Simulation summary

underdense amorphous InGaZnO4 of density 5.24 g/cm³, O atom (of a hydroxyl; neighbours Ga at 1.88 Å (which has 4 O), In at 2.15 Å (5 O); H at 0.966 Å; 0.97 Å from the defect) at interstitial H (charge +1; as a hydroxyl; nearest metals Ga at 2.4 Å, In at 2.6 Å, Zn at 3.2 Å, Zn at 3.4 Å and Ga at 3.8 Å) by HSE06 on r2SCAN geometries (remark: such values missed their lab check; a learned potential made the glass; the structure isn't a minimum in HSE06; the sign means little, as η is near 1) → quadrupole coupling C_Q of ¹⁷O 7.66 MHz, field-gradient asymmetry η 0.86
B solute at the Σ13 (431)/[-111] symmetrical tilt grain boundary of bcc Mo, ground-state solute position, one solute per 1.01 nm² of boundary by DFT (r2SCAN) → shortest B-Mo distance from the solute 2.18 Å, Bader charge of the B solute -1.01 e, Voronoi volume of the B solute 11.5 Å³
single Pt adatom on a pseudomorphic Pt monolayer on Ir(111) by RPBE (remark: the same calculation in r2SCAN+rVV10 missed its lab check on metal adatoms; the added element's arrangement is assumed) → adsorption energy from the free atom (negative if bound) -3.556 eV
Ru monomer at an A step, the kind with square microfacets, on Ru(0001) by transition-state theory on r2SCAN+rVV10 with PBEsol's prefactor (remark: this method missed its lab check on barriers; the slab's magnetism may be an artefact) → rate per path of hopping along the step's foot (25 °C) 6e-05 s⁻¹, rate per path of hopping along the step's foot (100 °C) 0.16 s⁻¹, rate per path of hopping along the step's foot (250 °C) 1200 s⁻¹, rate per path of hopping along the step's foot (400 °C) 180000 s⁻¹
complexation of aqueous [B(OH)3] by C2H5NO2 to form [B(C2H4NO2)(OH)2] with loss of H2O, ligand, in any protonation state: glycinate by PBE0-D3(BJ)/SMD//B3LYP-D4 with no outer waters (remark: not checked against measurements, and ωB97M-V/SMD's mean absolute error on binding constants is 8.1 log units) → log10 of the equilibrium constant at 25 °C -1.3
tetragonal (P42/nmc) Hf0.5Zr0.5O2 with Be on 6.25% of the cation sites and compensating vacancies on 3.12% of the O sites, stress-free, one quasi-random Hf15Zr15Be2O62 cell by DFT (r2SCAN) (remark: the same calculation in r2SCAN+rVV10 missed its lab check; the tetragonal cell is distorted, and is tetragonal only on average; functionals disagree widely) → mean static permittivity (at fixed strain) 24.9, lowest principal static permittivity (at fixed strain) 18.2, middle principal static permittivity (at fixed strain) 26.2, highest principal static permittivity (at fixed strain) 30.2
amorphous SiO2 after drying, with 1.4 free OH/nm² and exposed, strained Si centers, Zr atom (bonded to 4 Cl, and to O of the surface) of intact adsorbed ZrCl4, surface concentration Γ = 0.69 nm⁻² by HSE06 ΔSCF on r2SCAN+rVV10 geometries (remark: not checked against measurements; one small patch, and a learned potential made the glass; the surface is metastable, as it has a lower form; at best metastable, as a reacted form is lower; less sure for a transition metal in a compound) → core-level Zr 3d5/2 binding-energy shift (relative to Zr bonded to 4 Cl in gaseous ZrCl4) -1.04 eV
cubic TaC, carbon-site silicon by RPBE (remark: not checked against measurements) → isotropic principal value of the elastic dipole (positive if it expands the crystal) 22.2 eV
Σ43 (761)[-111] symmetric tilt grain boundary in bcc Ta by r2SCAN + Landauer transport (remark: this method missed its lab check; may depend on the cell's size) → specific resistance 0.499 fΩ m², mean electron reflection probability 46.1 %, Landauer conductance per area 0.9238 ×10¹⁵ S/m²
C (Fd-3m), Ni on C's site, net spin 1 μB at charge +1 and 2 μB at charge 0 by HISS (remark: the spin is unsure; such values missed their lab check) → relaxation energy (charge +1, from the geometry of charge 0) 0.23 eV, Huang Rhys factor (charge +1, from the geometry of charge 0) 4.9, effective phonon energy (charge +1, along the +1/0 configuration coordinate) 47 meV, relaxation energy (charge 0, from the geometry of charge +1) 0.24 eV, Huang Rhys factor (charge 0, from the geometry of charge +1) 4.9, effective phonon energy (charge 0, along the +1/0 configuration coordinate) 48 meV
V_O at the 180° (010) domain wall in orthorhombic Pca2_1 HfO2, q = 0, O site (CN 3), defect at frac. coords. (0.25, 0.75, 0.25) of the nonpolar parent, Pbca-type DW with tetragonal mode flipped and polar layers in register, DW area 53 Å²/defect by HSE06 on r2SCAN+rVV10 geometries (remark: not checked against measurements) → binding energy to the wall (positive if they attract) 0.011 eV, size of its energy difference between the two domains 0.000 eV
AlN(10-10), outermost Al atoms each bonded to one NH2, outermost N atoms each bonded to one H, reaction N-AlEt2* + H → N-AlEt* + C2H6 (ligand's removal by a hydrogen atom; following N-H* + AlEt3 → N-AlEt2* + C2H6; the grafted Al is bonded to one N and one NH2 of the surface), 0.93 nm² surface cell by r2SCAN+rVV10 → Bader charge of the reacting Al atom at the transition state 2.38 e, Bader charge of the reacting C atom at the transition state -0.55 e, Bader charge of the reacting H atom at the transition state -0.22 e